First-principles data

HSE06 on r2SCAN geometries gives a Zn atom (bonded to 4 O at 1.91 to 2.11 Å) in Ga-Zn-O in the amorphous phase (Ga:Zn at. ratio 1:5) (defect-free, quenched sample 7) (remark: such values missed their lab check; a learned potential made the glass) a ⁶⁷Zn quadrupole coupling constant (C_Q) of 39.5 MHz.
LAK on r2SCAN geometries gives a Zn atom (bonded to 4 O; 3.16 Å from the defect) at interstitial H (charge +1; as a hydroxyl; nearest metals Ga at 2.3 Å, Zn at 2.4 Å, Zn at 2.5 Å, Zn at 2.7 Å and Ga at 2.9 Å) in amorphous In-Ga-Zn oxide (In:Ga:Zn = 1:3:2) (remark: such values missed their lab check; a learned potential made the glass; includes a lasting rearrangement of the glass) a ⁶⁷Zn quadrupole coupling constant (C_Q) of 27.0 MHz.
r²SCAN predicts that a Zn atom (bonded to 4 O at 1.91 to 2.14 Å) in In-Zn-O in the amorphous phase (In:Zn at. ratio 2:1) (defect-free, quenched sample 8) (remark: such values missed their lab check; a learned potential made the glass) has a ⁶⁷Zn quadrupole coupling constant (C_Q) of 22.9 MHz and an EFG asymmetry parameter η of 0.82.
LAK on r2SCAN geometries gives a Zn atom (with a share of the trapped electrons; neighbours O at 1.93, 2.00 and 2.12 Å; nearest metal Ga at 2.58 Å; 1.67 Å from the defect) at an O vacancy with one H 2.4 Å away (charge -1; as H on metal; the missing O was bonded to 2 Ga and 1 Zn; the metals nearest to the vacant site are Ga at 1.5 Å, Zn at 1.7 Å, Ga at 2.1 Å, Ga at 2.6 Å and Ga at 2.9 Å) in amorphous Ga-Zn oxide (Ga:Zn = 5:1) (remark: such values missed their lab check; a learned potential made the glass; metals trap two of the electrons; the sign means little, as η is near 1) a ⁶⁷Zn quadrupole coupling constant (C_Q) of 13.5 MHz and an EFG asymmetry parameter η of 1.
r²SCAN gives a Zn atom (bonded to 4 O at 1.92 to 2.04 Å) in amorphous mixed oxide of indium, gallium and zinc in the atomic proportions 1:4:1 (defect-free, quenched sample 6) (remark: such values missed their lab check; a learned potential made the glass) a ⁶⁷Zn quadrupole coupling constant (C_Q) of -21.9 MHz and an EFG asymmetry parameter η of 0.78.
HSE06 on r2SCAN geometries gives a Zn atom (bonded to 4 O at 1.91 to 2.04 Å) in Ga-Zn-O in the amorphous phase (Ga:Zn at. ratio 1:1) (defect-free, quenched sample 7) (remark: such values missed their lab check; a learned potential made the glass) a ⁶⁷Zn quadrupole coupling constant (C_Q) of 21.3 MHz.
LAK on r2SCAN geometries predicts that a Zn atom (bonded to 4 O; 3.90 Å from the defect) at an O vacancy (charge 0; the missing O was bonded to 4 Zn; nearest metals Zn at 1.7 Å, Zn at 1.8 Å, Zn at 1.9 Å, Zn at 2.1 Å and Zn at 3.2 Å) in In-Zn-O in the amorphous phase (In:Zn at. ratio 1:5) (remark: such values missed their lab check; a learned potential made the glass; it may ionize in a larger cell; the sign means little, as η is near 1) has a ⁶⁷Zn quadrupole coupling constant (C_Q) of 11.8 MHz.
HSE06 on r2SCAN geometries predicts that a Zn atom (bonded to 5 O; to 4 O without the defect; 2.71 Å from the defect) at interstitial H (charge -1; as a hydroxyl; nearest metals Zn at 2.2 Å, Zn at 2.4 Å, Zn at 2.5 Å, Zn at 2.5 Å and Zn at 2.6 Å) in amorphous In-Zn oxide (In:Zn = 1:3) (remark: such values missed their lab check; a learned potential made the glass; it may ionize in a larger cell; metals trap two of the electrons, and in HSE06 such forms are almost never as stable as charge +1) has a ⁶⁷Zn quadrupole coupling constant (C_Q) of 16.5 MHz.
r²SCAN gives a Zn atom (bonded to 5 O at 2.00 to 2.37 Å) in amorphous mixed oxide of indium, gallium and zinc in the atomic proportions 2:1:3 (defect-free, quenched sample 7) (remark: such values missed their lab check; a learned potential made the glass) a ⁶⁷Zn quadrupole coupling constant (C_Q) of -16.1 MHz and an EFG asymmetry parameter η of 0.46.
LAK on r2SCAN geometries predicts that a Zn atom (bonded to 5 O; 3.71 Å from the defect) at an O vacancy holding two H (charge 0; as two H on metals; the missing O was bonded to 3 In; nearest metals In at 2.0 Å, In at 2.1 Å, In at 2.2 Å, In at 3.3 Å and Zn at 3.3 Å) in In-Zn-O in the amorphous phase (In:Zn at. ratio 5:1) (remark: such values missed their lab check; a learned potential made the glass) has a ⁶⁷Zn quadrupole coupling constant (C_Q) of -22.8 MHz.
LAK on r2SCAN geometries gives a Zn atom (bonded to 4 O; 3.67 Å from the defect) (the lower in coupling of 2 such) at interstitial H (charge -1; as H on metal; nearest metals Zn at 1.7 Å, Zn at 1.9 Å, Zn at 2.0 Å, Zn at 3.1 Å and Zn at 3.4 Å) in amorphous In-Ga-Zn oxide (In:Ga:Zn = 1:3:6) (remark: such values missed their lab check; a learned potential made the glass; usually not the lowest form at this charge; includes a lasting rearrangement of the glass) a ⁶⁷Zn quadrupole coupling constant (C_Q) of 13.9 MHz.
r²SCAN gives a Zn atom (bonded to 4 O; 2.34 Å from the defect) at interstitial H (charge -1; as H on metal; nearest metals Ga at 1.7 Å, Zn at 1.8 Å, Zn at 2.3 Å, Ga at 2.4 Å and Ga at 3.5 Å) in amorphous mixed oxide of indium, gallium and zinc in the atomic proportions 1:1:2 (remark: such values missed their lab check; a learned potential made the glass; usually not the lowest form at this charge) a ⁶⁷Zn quadrupole coupling constant (C_Q) of -17.3 MHz and an EFG asymmetry parameter η of 0.48.
HSE06 on r2SCAN geometries gives a Zn atom (bonded to 3 O; to 4 O without the defect; 3.75 Å from the defect) at interstitial H (charge -1; as H on metal; nearest metals In at 1.8 Å, In at 2.2 Å, Zn at 2.4 Å, Ga at 3.1 Å and Ga at 3.3 Å) in amorphous InGaZnO4 (remark: such values missed their lab check; a learned potential made the glass; usually not the lowest form at this charge; includes a lasting rearrangement of the glass) a ⁶⁷Zn quadrupole coupling constant (C_Q) of 56.6 MHz.
HSE06 on r2SCAN geometries gives a Zn atom (bonded to 4 O; to 5 O without the defect; 3.87 Å from the defect) at interstitial H (charge -1; as a hydroxyl; nearest metals Ga at 2.2 Å, Ga at 2.2 Å, Zn at 2.4 Å, Ga at 2.9 Å and Ga at 3.1 Å) in Ga-Zn-O in the amorphous phase (Ga:Zn at. ratio 2:1) (remark: such values missed their lab check; a learned potential made the glass; metals trap two of the electrons) a ⁶⁷Zn quadrupole coupling constant (C_Q) of 17.1 MHz.
r²SCAN predicts that a Zn atom (bonded to 4 O; 3.12 Å from the defect) at interstitial H (charge +1; as a hydroxyl; nearest metals Zn at 2.3 Å, Zn at 2.5 Å, Ga at 2.6 Å, Zn at 2.8 Å and Ga at 2.9 Å) in Ga-Zn-O in the amorphous phase (Ga:Zn at. ratio 1:2) (remark: such values missed their lab check; a learned potential made the glass; includes a lasting rearrangement of the glass) has a ⁶⁷Zn quadrupole coupling constant (C_Q) of 25.6 MHz and an EFG asymmetry parameter η of 0.57.
r²SCAN predicts that a Zn atom (bonded to 4 O; to 5 O without the defect; 2.21 Å from the defect) at an O vacancy (charge 0; the missing O was bonded to 2 Ga and 1 Zn; nearest metals Ga at 0.9 Å, Ga at 2.0 Å, Zn at 2.2 Å, Zn at 2.9 Å and Ga at 3.2 Å) in amorphous mixed oxide of indium, gallium and zinc in the atomic proportions 2:3:1 (remark: such values missed their lab check; a learned potential made the glass; includes a lasting rearrangement of the glass) has a ⁶⁷Zn quadrupole coupling constant (C_Q) of 11.2 MHz and an EFG asymmetry parameter η of 0.27.
r²SCAN predicts that a Zn atom (bonded to 4 O; 3.21 Å from the defect) at interstitial H (charge -1; as H on metal; nearest metals Zn at 1.6 Å, Zn at 1.7 Å, Zn at 3.2 Å, Zn at 3.2 Å and Zn at 3.2 Å) in amorphous In-Zn oxide (In:Zn = 1:2) (remark: such values missed their lab check; a learned potential made the glass; usually not the lowest form at this charge) has a ⁶⁷Zn quadrupole coupling constant (C_Q) of 17.8 MHz and an EFG asymmetry parameter η of 0.18.
HSE06 on r2SCAN geometries gives a Zn atom (bonded to 4 O at 1.93 to 2.02 Å) (the lower in coupling of 2 such) in amorphous mixed oxide of indium, gallium and zinc in the atomic proportions 3:2:1 (defect-free, quenched sample 7) (remark: such values missed their lab check; a learned potential made the glass) a ⁶⁷Zn quadrupole coupling constant (C_Q) of 19.0 MHz.
HSE06 on r2SCAN geometries gives a Zn atom (bonded to 4 O; 2.65 Å from the defect) at interstitial H (charge -1; as a hydroxyl; nearest metals Zn at 2.6 Å, In at 2.6 Å, Ga at 2.6 Å, Zn at 2.6 Å and Ga at 2.7 Å) in amorphous mixed oxide of indium, gallium and zinc in the atomic proportions 5:1:3 (remark: such values missed their lab check; a learned potential made the glass; it may ionize in a larger cell; metals trap two of the electrons, and in HSE06 such forms are almost never as stable as charge +1; includes a lasting rearrangement of the glass) a ⁶⁷Zn quadrupole coupling constant (C_Q) of 24.5 MHz.
HSE06 on r2SCAN geometries gives a Zn atom (bonded to 3 O; to 4 O without the defect; 3.40 Å from the defect) at an O vacancy (charge +2; the missing O was bonded to 2 In, 1 Ga and 1 Zn; nearest metals In at 1.9 Å, Ga at 2.0 Å, In at 2.6 Å, In at 2.9 Å and Zn at 3.2 Å) in amorphous mixed oxide of indium, gallium and zinc in the atomic proportions 3:1:2 (remark: such values missed their lab check; a learned potential made the glass; includes a lasting rearrangement of the glass) a ⁶⁷Zn quadrupole coupling constant (C_Q) of 46.7 MHz.
r²SCAN predicts that a Zn atom (bonded to 4 O; 3.10 Å from the defect) at an O vacancy (charge +2; the missing O was bonded to 1 In and 2 Ga; nearest metals Ga at 1.7 Å, Ga at 2.2 Å, In at 2.3 Å, Zn at 3.1 Å and In at 3.3 Å) in amorphous mixed oxide of indium, gallium and zinc in the atomic proportions 2:1:1 (remark: such values missed their lab check; a learned potential made the glass; includes a lasting rearrangement of the glass) has a ⁶⁷Zn quadrupole coupling constant (C_Q) of 45.6 MHz and an EFG asymmetry parameter η of 0.46.
HSE06 on r2SCAN geometries predicts that a Zn atom (bonded to 4 O at 1.99 to 2.05 Å) in In-Zn-O in the amorphous phase (In:Zn at. ratio 1:1) (defect-free, quenched sample 7) (remark: such values missed their lab check; a learned potential made the glass) has a ⁶⁷Zn quadrupole coupling constant (C_Q) of -16.1 MHz.
HSE06 on r2SCAN geometries predicts that a Zn atom (bonded to 4 O; to 5 O without the defect; 2.40 Å from the defect) at an O vacancy (charge +2; the missing O was bonded to 1 In and 3 Zn; nearest metals Zn at 1.9 Å, Zn at 2.4 Å, Zn at 2.4 Å, In at 2.6 Å and Zn at 3.1 Å) in amorphous mixed oxide of indium, gallium and zinc in the atomic proportions 2:1:2 (remark: such values missed their lab check; a learned potential made the glass) has a ⁶⁷Zn quadrupole coupling constant (C_Q) of -19.5 MHz.
r²SCAN predicts that a Zn atom (bonded to 5 O at 1.90 to 2.43 Å) in amorphous mixed oxide of indium, gallium and zinc in the atomic proportions 1:1:4 (defect-free, quenched sample 5) (remark: such values missed their lab check; a learned potential made the glass) has a ⁶⁷Zn quadrupole coupling constant (C_Q) of 28.4 MHz and an EFG asymmetry parameter η of 0.80.